Calculations on monoclinic O₈Sn₃Sr₂ [C2/m, monoclinic] with r2SCAN yield a Pugh ratio (K/G) of 2.47, a longitudinal sound velocity v_L of 5.59 km s⁻¹, a transverse acoustic velocity of 2.87 km s⁻¹, an average acoustic velocity of 3.21 km s⁻¹, a T_D of 388 K and a minimum lattice thermal conductivity of 1.0 W/m-K.
With r2SCAN+rVV10, we obtain for orthorhombic GaNaSTe [I2₁2₁2₁, orthorhombic] a formation energy from the elements of -0.89 eV per atom.
Calculations on hexagonal Cu₉Mn₃Nd₂P₇ [P6̄, hexagonal] with r2SCAN yield a PDOS(E_F) of neodymium 5d orbitals per eV per atom of Nd of 0.15, a PDOS(E_F) of manganese 3d orbitals per eV per atom of Mn of 0.12, a PDOS(E_F) of copper 3d orbitals per eV per atom of Cu of 0.037 and a PDOS(E_F) of phosphorus 3p orbitals per eV per atom of P of 0.098.
Calculations on monoclinic Cs₂F₇Np₂O₄P [P2₁/c, monoclinic] with r2SCAN+U yield an EFG tensor eigenvalue V_zz for P of 0.66 ×10²¹ V/m² and an EFG asymmetry (P) of 0.63.